Task: estimate the r²SCAN + spin-orbit coupling result for AgLiNa2Se2 in Ibam, No. 72.
Answer: r2SCAN gap with the coupling 1.44 eV

Task: estimate the r²SCAN + spin-orbit coupling result for Bi4B6O15 in C2/c, No. 15.
Answer: r2SCAN gap with the coupling 3.28 eV